DFT results

When the etch step (*Si)3Si(OH) + HBr(g) → (*Si)2SiBr(OH) + *SiH (HBr breaking the Si-Si back bond) on OH-passivated Si(111) with one OH per outermost Si atom (lateral cell size: 1.15 nm²) is calculated with r²SCAN+rVV10, the Si–Br distance of the newly created bond at the product geometry is 2.27 Å and the Si–H distance of the newly created bond at the product geometry is 1.49 Å.
We ran transition-state theory on r²SCAN+rVV10 with PBEsol's prefactor on a single W adatom at a close-packed step on vicinal Rh(100) (remark: this method missed its lab check on barriers; the adatom is metastable, as it's lower once it enters or rearranges the surface; the program warned about an electronic state; the slab's magnetism may be an artefact) and found that its hop frequency per pathway on the terrace at 25 °C is 4.8e-17 s⁻¹, its hop frequency per pathway on the terrace at 100 °C is 2.8e-11 s⁻¹, its hop frequency per pathway on the terrace at 250 °C is 0.00011 s⁻¹ and its hop frequency per pathway on the terrace at 400 °C is 0.46 s⁻¹.